Computed values

Compound  Symmetry  System  measured  Theory  Theoretical electronic band gap [eV]
Sn2HfS6  P-3m1  biaxially strained by -2% in the (0001) plane  -  r2SCAN+D3(BJ)  1.35
WC-type NbN  -  biaxially strained by -1% in the (0001) plane  unstrained NbN (δ, cubic, Fm-3m): band gap 0 eV (a metal, no gap)  PBEsol  0.00